Computed values

C12H10HgSe2 (P21/c, monoclinic)
functional: r2SCAN+rVV10
CBM effective mass: 2.50 mₑ

La7GdO12 (I212121)
functional: r²SCAN
CBM effective mass: 0.73 mₑ

Tl4Bi2S5 (Pnma, orthorhombic)
functional: r2SCAN+rVV10
CBM effective mass: 0.28 mₑ

SrHgZnF6 (P-31c, trigonal)
functional: r²SCAN
CBM effective mass: 0.68 mₑ

Sr2Sb2O2S3 (C2/m, monoclinic)
functional: r²SCAN
CBM effective mass: 0.42 mₑ

Na6Mn2V4O15 (P2/c)
functional: r2SCAN+U
CBM effective mass: 19.00 mₑ

vacancy-ordered double perovskite Cs2PtCl6 (Fm-3m)
functional: r2SCAN+rVV10
CBM effective mass: 0.87 mₑ

Ca3SbN (P63/mmc, hexagonal)
functional: r²SCAN
CBM effective mass: 0.49 mₑ

Rb2PbPdBr6 (Fm-3m, cubic)
functional: r2SCAN+rVV10
CBM effective mass: 1.20 mₑ

MnAl2Sb2(PO4)6 (P21/c, monoclinic)
functional: r2SCAN+U
CBM effective mass: 0.76 mₑ

SrCa6O(PO4)4 (R-3m, rhombohedral)
functional: r²SCAN
CBM effective mass: 0.64 mₑ

CuIn5Se8 (C2, monoclinic)
functional: r2SCAN+rVV10
CBM effective mass: 0.12 mₑ

Rb3NaAg2Bi2 (Pm, monoclinic)
functional: r2SCAN+rVV10
CBM effective mass: 0.22 mₑ

Mn2PaTaO8 (Imm2, orthorhombic)
functional: r2SCAN+U
CBM effective mass: 1.90 mₑ

C4H12CaO10 (P-1, triclinic)
functional: r2SCAN+rVV10
CBM effective mass: 5.80 mₑ

CaAl3AmO7 (P21, monoclinic)
functional: r²SCAN
CBM effective mass: 22.00 mₑ

C8H15FN6O4S (P-1)
functional: r2SCAN+rVV10
CBM effective mass: 5.90 mₑ

Sr3Sc2O5Se (P4/mmm, tetragonal)
functional: r²SCAN
CBM effective mass: 0.65 mₑ

H2Te2O3F4 (Fdd2, orthorhombic)
functional: r2SCAN+rVV10
CBM effective mass: 2.50 mₑ

LuSbI6 (C2, monoclinic)
functional: r2SCAN+rVV10
CBM effective mass: 1.30 mₑ

Ba2LuCu3O6 (P4/mmm, tetragonal)
functional: r²SCAN
CBM effective mass: 1.00 mₑ

SmMn(SeO3)2Cl (P-1, triclinic)
functional: r2SCAN+U
CBM effective mass: 3.80 mₑ

Cs2SnSe3 (C2/m)
functional: r2SCAN+rVV10
CBM effective mass: 1.10 mₑ

C8H8Ag2N6O11Zn (P-1, triclinic)
functional: r2SCAN+rVV10
CBM effective mass: 17.00 mₑ